{"compound": "orthorhombic BaCu2HfS4", "space_group": "I222", "system": "-1.2% axial strain in the [100] direction", "method": "r²SCAN", "mean atomic volume [A^3/atom]": 24.0}
{"compound": "monoclinic TiTa4Mo", "space_group": "C2/m", "system": "-0.75% axial strain in the [100] direction", "method": "HSE", "mean atomic volume [A^3/atom]": 17.4}